{"formula": "bixbyite In2O3", "sg": "Ia-3", "case": "N on O's site, charge +3, spin 1, about C1 symmetry, nucleus: In with 5 O at 2.09 to 2.17 Å, 2.58 Å from the atom with the most spin", "xc": "HSE06", "e²Qq/h of ¹¹⁵In [MHz]": 210, "quadrupole asymmetry parameter": 0.22, "local spin population from Voronoi analysis [electrons]": 0.013, "integrated s spin density inside the atomic PAW sphere [electrons]": -0.002, "N_p↑ − N_p↓ in the atom's PAW sphere [electrons]": 0.002, "N_d↑ − N_d↓ in the atom's PAW sphere [electrons]": 0.007}